DFT results

r2SCAN+rVV10 shifted to the HSE06 gap gives YO(NO3) in No. 39 a refractive index at long wavelengths of 1.80, an electronic permittivity of 3.24, a refractive index at 589 nm of 1.83, a birefringence at long wavelengths of 0.113, a birefringence at 589 nm of 0.122 and a Abbe number of 41.